4H-SiC(0001), with one H on each top Si atom, etch step (*C)SiH3 → *CH + SiH2(g) (SiH2 leaving; once the site has reacted with 2 H2), 0.98 nm² cell / r2SCAN+rVV10 (remark: on the hexagonally stacked one of this polytype's two terraces) / theoretical HOMO–LUMO gap of the thin slab before the step, including surface states: 2.81 eV